When gaseous ZrCp2(NEt2)2 is calculated with PBE0-D3(BJ), the dipole moment is 0.31 D, the HOMO energy is -5.30 eV, the calculated HOMO-LUMO gap is 4.81 eV, the zero-point energy is 1175.1 kJ/mol, the standard entropy at 298 K is 661 J/(mol K) and the harmonic wavenumber of the strongest infrared band is 814 cm-1.
We ran PBE0-D3(BJ) on gaseous La(iPr)3 and found that its dipole moment is 0.44 D, its HOMO energy is -5.17 eV, its calculated HOMO-LUMO gap is 4.37 eV, its zero-point energy is 710.9 kJ/mol, its standard entropy at 298 K is 536 J/(mol K) and its harmonic wavenumber of the strongest infrared band is 2981 cm-1.
We ran ωB97M-V without VV10//ωB97X-D3(BJ) on gaseous AsMe2(NCO) (name: (isocyanato)dimethylarsine) and found that its dipole moment is 3.53 D.
We ran scalar-relativistic r²SCAN on the isolated neutral S–Sb diatomic system (lowest electronic state found, positive if the Sb end is positive) and found that its dipole moment (1.2 Å apart) is -0.51 D, its dipole moment (1.3 Å apart) is -0.67 D, its dipole moment (1.4 Å apart) is -0.62 D, its dipole moment (1.5 Å apart) is -0.41 D, its dipole moment (1.6 Å apart) is -0.10 D and its dipole moment (1.8 Å apart) is 0.66 D.
We ran ωB97M-V without VV10//ωB97X-D3(BJ) on gaseous Sn(NHMe)4 (name: tetrakis(methylamido)tin) and found that its dipole moment is 0.01 D.
When the isolated neutral O–Cs diatomic system (lowest electronic state found, positive if the Cs end is positive) is calculated with scalar-relativistic r²SCAN, the dipole moment (0.5 Å apart) is 1.31 D, the dipole moment (0.6 Å apart) is 1.68 D, the dipole moment (0.7 Å apart) is 1.83 D, the dipole moment (0.8 Å apart) is 1.83 D, the dipole moment (0.9 Å apart) is 1.53 D and the dipole moment (1 Å apart) is 1.21 D.
We ran scalar-relativistic r²SCAN on the isolated neutral Ne–V diatomic system (lowest electronic state found, positive if the V end is positive) and found that its dipole moment (0.4 Å apart) is 1.88 D, its dipole moment (0.45 Å apart) is 1.07 D, its dipole moment (0.5 Å apart) is 0.99 D, its dipole moment (0.6 Å apart) is 1.21 D, its dipole moment (0.7 Å apart) is 0.67 D and its dipole moment (0.8 Å apart) is -0.77 D.
We ran ωB97M-V without VV10//ωB97X-D3(BJ) on gaseous Co(PF3)2 (name: bis(trifluorophosphine)cobalt) and found that its dipole moment is 1.41 D.
We ran ωB97X-D3(BJ) on gaseous Al(SiF2CH3)(CH3)Cl and found that its dipole moment is 0.70 D.
We ran PBE0-D3(BJ) on gaseous V(OSiMe3)4 and found that its dipole moment is 0.67 D, its HOMO energy is -5.99 eV, its calculated HOMO-LUMO gap is 3.94 eV, its zero-point energy is 1212.9 kJ/mol, its standard entropy at 298 K is 936 J/(mol K) and its harmonic wavenumber of the strongest infrared band is 941 cm-1.
We ran ωB97M-V without VV10//ωB97X-D3(BJ) on gaseous GaF (name: gallium monofluoride) and found that its dipole moment is 2.47 D.
We ran ωB97M-V without VV10//ωB97X-D3(BJ) on gaseous Rh(PF3)4 (name: tetrakis(trifluorophosphine)rhodium) and found that its dipole moment is 0.18 D.
We ran scalar-relativistic r²SCAN on the isolated neutral Cl–Br diatomic system (lowest electronic state found, positive if the Br end is positive) and found that its dipole moment (1.1 Å apart) is -0.51 D, its dipole moment (1.2 Å apart) is -0.50 D, its dipole moment (1.3 Å apart) is -0.43 D, its dipole moment (1.4 Å apart) is -0.33 D, its dipole moment (1.5 Å apart) is -0.21 D and its dipole moment (1.6 Å apart) is -0.09 D.
When the isolated neutral Mo–Ag diatomic system (lowest electronic state found, positive if the Ag end is positive) is calculated with scalar-relativistic r²SCAN, the dipole moment (2.2 Å apart) is -1.31 D and the dipole moment (2.4 Å apart) is -1.31 D.
We ran rev-vdW-DF2 on gaseous Cu(C7H11N2)(C6H12) (C7H11N2 has SMILES CC([NH-])=CC1=NCCC1, C6H12 has SMILES C=CC(C)(C)C) (from the crystal with space group P212121, 4 formula units per primitive cell) and found that its dipole moment is 0.25 D, its mean Cu-N bond length is 1.906 Å and its mean Cu-C bond length is 1.990 Å.
When gaseous SiCl2(OMe2) (name: dichloro(dimethyl ether)silicon) is calculated with ωB97M-V without VV10//ωB97X-D3(BJ), the dipole moment is 5.34 D.
We ran ωB97M-V without VV10//ωB97X-D3(BJ) on gaseous FeBr (name: iron monobromide) (remark: a ground state's spin is unsure) and found that its dipole moment is 2.35 D.
We ran ωB97M-V without VV10//ωB97X-D3(BJ) on gaseous AlCl2(dmp) (name: dichloro(3-dimethylaminopropyl)aluminium) and found that its dipole moment is 6.04 D.
When gaseous SnCl3I is calculated with ωB97X-D3(BJ), the dipole moment is 1.53 D.
When gaseous RuH(CH3O)(CO)3 is calculated with ωB97X-D3(BJ), the dipole moment is 0.65 D.
We ran PBE0-D3(BJ) on gaseous Al(CH3CH(CH2)CH3)2(CH3O) and found that its dipole moment is 1.18 D, its HOMO energy is -6.88 eV, its calculated HOMO-LUMO gap is 6.57 eV, its zero-point energy is 747.5 kJ/mol and its standard entropy at 298 K is 534 J/(mol K).
We ran scalar-relativistic r²SCAN on the isolated neutral Co–Sb diatomic system (lowest electronic state found, positive if the Sb end is positive) and found that its dipole moment (2.2 Å apart) is -2.80 D.
When the isolated neutral Zn–Cs diatomic system (lowest electronic state found, positive if the Cs end is positive) is calculated with scalar-relativistic r²SCAN, the dipole moment (1.3 Å apart) is 5.87 D, the dipole moment (1.4 Å apart) is 6.23 D, the dipole moment (1.5 Å apart) is 6.50 D, the dipole moment (1.6 Å apart) is 6.69 D, the dipole moment (1.8 Å apart) is 6.92 D and the dipole moment (2 Å apart) is 7.04 D.
We ran scalar-relativistic r²SCAN on an isolated pair of neutral K and Bi atoms (lowest electronic state found, positive if the Bi end is positive) and found that its dipole moment (2.2 Å apart) is -6.84 D, its dipole moment (2.4 Å apart) is -7.47 D, its dipole moment (2.6 Å apart) is -8.17 D, its dipole moment (2.8 Å apart) is -7.66 D and its dipole moment (3 Å apart) is -8.24 D.